SrTa2O6 (C2/m), (010) surface, 7.7 Å film
functional: DFT-LDA
electron affinity: 3.02 eV

Hf2Ni2Si3 (P21/m), Ge substituting for Si (3-fold site), 1 in 12
functional: PET-MAD-S 1.6 (machine-learned potential)
substitution energy: 0.53 eV

ZrPtSe4 (C2/m, #12), 2D sheet, 1-layer-thick film
functional: r2SCAN+rVV10+SOC
computed band gap: 0.80 eV

Ti3RuZn2 (P4/mmm), (110) surface, 10.9 Å film
functional: HSE06 hybrid DFT
computed band gap: 0.00 eV